Task: estimate the HSE06 result for a neutral rhodium interstitial in sodium lithium rhodium chloride (Na2LiRhCl6) (space group R3, #146) (pure-element reservoirs, 30-atom supercell) (remark: doubtful: it includes the strain energy of another functional's geometry).
Answer: formation enthalpy 1.59 eV

Task: estimate the HSE06 result for neutral antisite manganese on the aluminum sublattice in manganese aluminum germanide (Mn4AlGe) (space group Pmc21, #26) (pure-element reservoirs, 24-atom supercell) (remark: doubtful: it includes the strain energy of another functional's geometry).
Answer: formation enthalpy 1.34 eV

Task: estimate the HSE06 result for a neutral strontium interstitial in strontium platinum nickel germanide (Sr2PtNi3Ge4) (space group P-4m2, #115) (pure-element reservoirs, 30-atom supercell) (remark: doubtful: it includes the strain energy of another functional's geometry).
Answer: formation enthalpy 3.35 eV

Task: estimate the r²SCAN-L result for a neutral germanium monovacancy (site 3 of 3) in ordered Si0.5Ge0.3Sn0.2 (space group Imm2, #44) (pure-element reservoirs, 30-atom supercell) (remark: doubtful: it includes the strain energy of another functional's geometry).
Answer: formation enthalpy 3.23 eV

Q: What does r²SCAN give for a neutral selenium monovacancy (site 1 of 3) in Zn5Mg3S5Se3 (space group P3m1, #156) (pure-element reservoirs, 64-atom supercell)?
A: The formation enthalpy is 3.84 eV.

Task: estimate the HSE06 result for neutral antisite zinc on the mercury sublattice in ordered Hg0.5Zn0.5Te (space group Pna21, #33) (pure-element reservoirs, 32-atom supercell) (remark: doubtful: it includes the strain energy of another functional's geometry).
Answer: formation enthalpy -0.63 eV

Q: What does SevenNet-0 (machine-learned potential) give for a neutral zinc monovacancy in Ta-Fe-Zn compound TaFe4Zn (space group F-43m, #216) (pure-element reservoirs, 24-atom supercell)?
A: The formation enthalpy is 1.85 eV.

Q: What does PET-OMat-S (machine-learned potential) give for a neutral gallium monovacancy (site 1 of 6) in Ga6P3As2Sb (space group Pmm2, #25) (pure-element reservoirs, 24-atom supercell)?
A: The formation enthalpy is 3.00 eV.

Q: What does rev-vdW-DF2 give for a neutral Sc vacancy in ZrSc3N4 (space group Pm-3m) (32-atom cell, from the pure elements) (remark: doubtful: it includes the strain energy of another functional's geometry)?
A: The formation enthalpy is 6.10 eV.

Q: What does MACE-MPA-0 (machine-learned potential) give for neutral antisite germanium on the tin sublattice (site 3 of 6) in ordered Sn0.375Ge0.4375Si0.1875 (space group Pm, #6) (pure-element reservoirs, 32-atom supercell)?
A: The formation enthalpy is -0.17 eV.

Task: estimate the SOGGA result for a neutral indium monovacancy in Mg-La-Zn-In compound MgLaZnIn2 (space group I-4m2, #119) (pure-element reservoirs, 25-atom supercell) (remark: doubtful: it includes the strain energy of another functional's geometry).
Answer: formation enthalpy 0.97 eV

Q: What does r²SCAN+SOC give for neutral antisite tin on the zinc sublattice in Ti-Nb-Zn-Sn compound TiNbZnSn (space group Pmmm, #47) (pure-element reservoirs, 32-atom supercell)?
A: The formation enthalpy is 0.82 eV.

Task: estimate the r²SCAN+rVV10 result for a neutral nitrogen monovacancy (site 1 of 4) in indium gallium aluminum nitride (In2GaAl3N6) (space group R3, #146) (pure-element reservoirs, 48-atom supercell).
Answer: formation enthalpy 4.69 eV

Q: What does HSE06 give for a neutral arsenic monovacancy (site 2 of 2) in Ga6P2As3Sb (space group Pmm2, #25) (pure-element reservoirs, 24-atom supercell) (remark: doubtful: it includes the strain energy of another functional's geometry)?
A: The formation enthalpy is 3.37 eV.

Task: estimate the PBEsol result for neutral antisite cadmium on the zinc sublattice (site 2 of 2) in magnesium cadmium zinc oxide (Mg3Cd2Zn2O7) (space group Cm, #8) (pure-element reservoirs, 42-atom supercell).
Answer: formation enthalpy 1.03 eV

Task: estimate the r²SCAN result for a neutral oxygen monovacancy in ScOF (space group Fddd, #70) (pure-element reservoirs, 48-atom supercell).
Answer: formation enthalpy 7.02 eV

Q: What does SevenNet-0 (machine-learned potential) give for a neutral fluorine interstitial in calcium silver fluoride (CaAgF4) (space group C2/c, #15) (pure-element reservoirs, 24-atom supercell) (remark: doubtful)?
A: The formation enthalpy is -0.61 eV.

Q: What does r²SCAN give for a neutral Cu vacancy (6-fold site) in Cu2ZnO4 (space group R3m) (28-atom cell, from the pure elements)?
A: The formation enthalpy is 4.43 eV.

Task: estimate the PBEsol result for a neutral O vacancy (4-fold site) in Sr2IrInO6 (space group C2/m) (30-atom cell, from the pure elements).
Answer: formation enthalpy 3.44 eV

Q: What does r²SCAN give for a neutral indium monovacancy (next to 12 Cu and 4 In) in Ag-Cu-In compound AgCu8In3 (space group P3m1, #156) (pure-element reservoirs, 36-atom supercell)?
A: The formation enthalpy is 1.09 eV.

Q: What does PBEsol give for a neutral Cu vacancy (site 2 of 4) in AuCu7Sn8 (space group P-3m1) (48-atom cell, from the pure elements)?
A: The formation enthalpy is 0.50 eV.

Task: estimate the PBEsol result for a neutral As vacancy (8-fold site) in CsMg4As3 (space group P4/mmm) (32-atom cell, from the pure elements).
Answer: formation enthalpy 3.58 eV

Q: What does PBEsol give for neutral oxygen at an interstitial site in tungsten molybdenum tin sulfide (WMo2SnS8) (space group P3m1, #156) (pure-element reservoirs, 36-atom supercell) (remark: doubtful: it includes the strain energy of another functional's geometry)?
A: The formation enthalpy is -0.51 eV.

Q: What does PBEsol give for a neutral Cu vacancy in Pd3AgCu2 (space group P4/mmm) (24-atom cell, from the pure elements)?
A: The formation enthalpy is 1.51 eV.

Task: estimate the r²SCAN result for neutral antisite yttrium on the scandium sublattice in yttrium scandium boride (YScB4) (space group P6/mmm, #191) (pure-element reservoirs, 24-atom supercell).
Answer: formation enthalpy 1.12 eV

Q: What does SevenNet-0 (machine-learned potential) give for a neutral nickel monovacancy in In2Cu2NiRhZr2 (space group P-4m2, #115) (pure-element reservoirs, 32-atom supercell) (remark: doubtful: it relaxed to a cell whose proportions differ from the given one's by over 8%)?
A: The formation enthalpy is 0.94 eV.

Task: estimate the PBEsol result for a neutral In vacancy (4-fold site) in LaPdAg2In4 (space group R-3m) (32-atom cell, from the pure elements).
Answer: formation enthalpy 0.90 eV

Task: estimate the r²SCAN result for neutral fluorine at an interstitial site in strontium copper oxide (SrCu3O4) (space group Pm-3n, #223) (pure-element reservoirs, 32-atom supercell).
Answer: formation enthalpy -0.61 eV

Task: estimate the MACE-MPA-0 (machine-learned potential) result for a neutral Sb vacancy in Ba5Sb3 (space group P63/mcm) (32-atom cell, Sb-rich).
Answer: formation enthalpy 3.29 eV

Task: estimate the WC result for a neutral sulfur monovacancy (site 1 of 3) in calcium lead sulfide (CaPb4S5) (space group Immm, #71) (pure-element reservoirs, 30-atom supercell) (remark: doubtful: it includes the strain energy of another functional's geometry).
Answer: formation enthalpy 2.97 eV

Task: estimate the r²SCAN result for a neutral vanadium monovacancy (site 4 of 5) in V-Fe compound V11Fe (space group C2/m, #12) (iron-rich, 24 atoms/cell).
Answer: formation enthalpy 3.25 eV

Q: What does SevenNet-l3i5+D3(BJ) (machine-learned potential) give for a neutral Ga-on-Sb antisite (site 1 of 4) in Ga2AlSb3 (space group Pmm2) (24-atom cell, from the pure elements)?
A: The formation enthalpy is 0.79 eV.